{"compound": "alpha-Cr2O3", "system": "biaxially strained by +2% in the (10-10) plane", "method": "r²SCAN", "c-axis lattice parameter [angstrom]": 13.94, "density [g/cc]": 5.103, "⟨d_NN⟩ [angstrom]": 1.975, "shortest O–X distance (X in the first shell) [angstrom]": 1.974, "maximum first-shell bond length around oxygen [angstrom]": 2.037, "strain perpendicular to the (10-10) plane [%]": -1.802, "expt.": "unstrained Cr2O3 (R-3c): density 5.21 g/cm³ (specific gravity); unstrained Cr2O3 (corundum, R-3c): c = 13.587 Å (298 K)"}
{"compound": "Mn-Fe-Pt compound MnFePt", "space_group": "Fmm2", "system": "uniaxial [001] strain of -1.5%", "method": "PBE", "c-axis lattice parameter [angstrom]": 10.62}
{"compound": "CsPbBr2I", "space_group": "P4/mmm", "system": "biaxially strained by -0.8% in the (100) plane", "method": "PBEsol", "c-axis lattice parameter [angstrom]": 6.233, "density [g/cc]": 4.858, "⟨d_NN⟩ [angstrom]": 3.208, "shortest Pb–X distance (X in the first shell) [angstrom]": 2.917, "maximum first-shell bond length around lead [angstrom]": 3.116, "strain perpendicular to the (100) plane [%]": 0.199}
{"compound": "infinite-layer CaCoO2", "space_group": "P4/mmm", "system": "uniaxial [100] strain of -1.6%", "method": "PBE", "c-axis lattice parameter [angstrom]": 3.245, "density [g/cc]": 4.635, "⟨d_NN⟩ [angstrom]": 2.041, "shortest Ca–X distance (X in the first shell) [angstrom]": 2.482, "maximum first-shell bond length around calcium [angstrom]": 2.518, "average transverse strain [%]": 0.561}
{"compound": "barium carbide BaC8", "space_group": "Fddd", "method": "PBE", "remark": "doubtful", "c-axis lattice parameter [angstrom]": 20.75, "average Ba-site bond length (12 nearest neighbors) [angstrom]": 2.982}
{"compound": "Ga2CS", "space_group": "P3m1", "system": "+1% biaxial strain in the (0001) plane", "method": "PBE", "c-axis lattice parameter [angstrom]": 6.211, "density [g/cc]": 4.442, "strain perpendicular to the (0001) plane [%]": -0.431}
{"compound": "niobium chromium selenide NbCrSe2", "space_group": "P-6m2", "system": "biaxially strained by +1% in the (10-10) plane", "method": "PBEsol", "remark": "not the ground state", "c-axis lattice parameter [angstrom]": 8.336, "density [g/cc]": 6.088, "⟨d_NN⟩ [angstrom]": 2.506, "shortest Nb–X distance (X in the first shell) [angstrom]": 2.574, "maximum first-shell bond length around niobium [angstrom]": 2.583, "strain perpendicular to the (10-10) plane [%]": -0.484}
{"compound": "zinc thallium gallium oxide ZnTlGaO4", "space_group": "R3m", "system": "biaxially strained by +1.5% in the (10-10) plane", "method": "PBEsol", "c-axis lattice parameter [angstrom]": 26.37, "density [g/cc]": 7.705, "⟨d_NN⟩ [angstrom]": 2.007, "shortest Ga–X distance (X in the first shell) [angstrom]": 1.941, "maximum first-shell bond length around gallium [angstrom]": 1.978, "strain perpendicular to the (10-10) plane [%]": -1.743}